Simulation summary

orthorhombic Ca2MgBiAs (Cmc21)
functional: B1WC
calculated direct band gap: 1.621 eV

cubic SrSnF6 (Fm-3m)
functional: r²SCAN
remark: without LO-TO splitting
highest phonon wavenumber at q = 0 (without LO–TO splitting): 616 cm⁻¹

Rb2Cu2SSe (Amm2)
functional: r²SCAN
cell length a: 5.004 Å
unit-cell parameter b: 5.105 Å
lattice parameter c: 14.81 Å
density: 3.592 g/cm^3
nearest-neighbor distance averaged over all atoms: 2.587 Å

tetragonal Fe3RuCu2Al6 (I4mm)
functional: r²SCAN
net spin moment: 0.4 μ_B/atom

tetragonal NaAlSiSe4 (I-4)
functional: PET-OMat-S (machine-learned potential)
bulk modulus B_0: 22 GPa

monoclinic ScBiO4 (C2/c)
functional: HSE06
calculated direct band gap: 2.597 eV

tetragonal CsRbHgGeSe4 (I-4)
functional: r2SCAN+D3(BJ)
hole effective mass m_h* harmonically averaged over directions: 0.957 m₀

tetragonal Sr2CaRuO6 (I4/m)
functional: HSE06
remark: without LO-TO splitting
highest phonon wavenumber at q = 0 (without LO–TO splitting): 780 cm⁻¹

monoclinic La3Y2LuSb3Bi3 (Cm)
functional: TM
remark: doubtful: it includes the strain energy of another functional's geometry
LaYSbBi–LaLuSbBi mixing energy (R3m endmembers as reference): 0.933 meV/atom

cubic Ba2LaSbO6 (Fm-3m)
functional: PBEsol
E_f: -2.7 eV per atom

monoclinic ZnHgO2 (C2/c), -1.5% biaxial strain in the (001) plane
functional: CHGNet 0.3.0 (machine-learned potential)
V/N: 14 Å³ per atom

rhombohedral Hf2CAl (R3m)
functional: HSE06
remark: doubtful: it includes the strain energy of another functional's geometry
E_f: -0.8 eV per atom

cubic Ba2ZrMnO6 (Fm-3m)
functional: HISS
remark: not the ground state
max. atomic spin moment m_s: 2.792 μ_B

ZrRhAl2 (Cmcm)
functional: PBEsol
DOS within ~0.2 eV of E_F: 0.611 states/eV per atom
Hill shear modulus: 59.80 GPa
Hill Young's modulus E_H: 157.5 GPa
Poisson's ratio (Voigt–Reuss–Hill average): 0.317
v_L (polycrystal): 5.991 km/s
transverse sound velocity v_t of the polycrystalline aggregate: 3.103 km/s

monoclinic Fe2Pt3Mn (C2/m)
functional: r²SCAN
remark: not the ground state
V/N: 14 Å³ per atom

monoclinic GaAl2As2Sb (Pm)
functional: HSE06
calculated band gap: 1.4 eV

rhombohedral BaB2GeO6 (R-3)
functional: r²SCAN
ε_s: 10

monoclinic LiCuGa2Se2S2 (C2), +2.4% biaxial strain in the (010) plane
functional: HSE06
cell length a: 8.028 Å
unit-cell parameter b: 10.46 Å
lattice parameter c: 5.662 Å
density: 4.196 g/cm^3
nearest-neighbor distance averaged over all atoms: 2.359 Å
maximum distance from Ga to its first-shell neighbors: 2.418 Å

orthorhombic RuPtAgAl3 (Amm2)
functional: r2SCAN+SOC
calculated band gap: 0.0 eV

monoclinic VMoSi4 (C2/m)
functional: r2SCAN+D3(BJ)-ATM
V/N: 13 Å³ per atom

trigonal CoPdAg2In (P3m1), +0.8% biaxial strain in the (0001) plane
functional: LDA
DOS within ~0.2 eV of E_F: 1.346 states/eV per atom
spin polarization around the Fermi energy: -71.57 %
max. atomic spin moment m_s: 1.707 μ_B

tetragonal LuCr2Si2 (I4/mmm)
functional: PBEsol
lowest zone-center optical phonon frequency (negative if imaginary): 101.7 cm⁻¹

orthorhombic Cs2Li4Br3Cl3 (I222)
functional: HSE06
E_f: -1.9 eV per atom

TaTi2SiC4 (P3m1)
functional: TM
DOS within ~0.2 eV of E_F: 0.332 states/eV per atom

TaNb5N6 (P-62m)
functional: HSE06
calculated band gap: 0.0 eV

tetragonal BaSrCu2 (P4/mmm)
functional: LDA
V/N: 25 Å³ per atom

Ta2CrFe (Fm-3m), +2% biaxial strain in the (001) plane
functional: PBEsol
lowest zone-center optical phonon frequency (negative if imaginary): 156.0 cm⁻¹

tetragonal In4N2PAs (I-4), +3% biaxial strain in the (001) plane, other dimensions held
functional: PET-OMAD-S (machine-learned potential)
lowest zone-center optical phonon frequency (negative if imaginary): 77.71 cm⁻¹

KLiHgTe2 (I-4m2)
functional: PBEsol
density: 5.553 g/cm^3
nearest-neighbor distance averaged over all atoms: 3.030 Å
cell length a: 4.494 Å
lattice parameter c: 14.86 Å
average of the 4 shortest interatomic distances from the Hg site: 2.854 Å

orthorhombic AuSb (Cmcm)
functional: PBEsol
lowest zone-center optical phonon frequency (negative if imaginary): 58.45 cm⁻¹

orthorhombic SnGe3 (Imm2)
functional: r²SCAN
E_f: 0.1 eV per atom

rhombohedral InGa4PSb4 (R3m)
functional: r²SCAN
cell length a: 4.306 Å
lattice parameter c: 52.94 Å
density: 5.344 g/cm^3
nearest-neighbor distance averaged over all atoms: 2.615 Å